GFN1-xTB (tight binding) gives AlB3N4 (space group Pm) ([100], [010] shear strain component = +3.6%) (remark: doubtful) a directional harmonic mean hole mass ⟨1/mh*⟩⁻¹ of 1.307 m_0.
DFT (PBEsol) gives Cs2SnBr3I3 (space group Fmm2) ([001], [010] shear strain component = +3%) (remark: doubtful: the gap is so narrow that the bands may be inverted) a directional harmonic mean hole mass ⟨1/mh*⟩⁻¹ of 0.629 m_0.
DFT (r2SCAN) predicts that PbAu2O4 (space group I4_1/a) has a directional harmonic mean hole mass ⟨1/mh*⟩⁻¹ of 2.059 m_0.
DFT (PBE) gives K3TaNb2O9 (space group Cm) (+3% biaxial strain in (001), no Poisson relaxation) (remark: doubtful) a directional harmonic mean hole mass ⟨1/mh*⟩⁻¹ of 1.689 m_0.